First-principles data

When Ta at the Σ3 (111)[1-10] symmetric tilt grain boundary (coherent twin) in fcc Ir (1.3 solute atoms per nm²) is calculated with r²SCAN (remark: this method missed its lab check), the segregation energy at the most favorable segregation site, referenced to the lowest-energy bulk Ir site (negative means segregation is favorable) is -0.11 eV.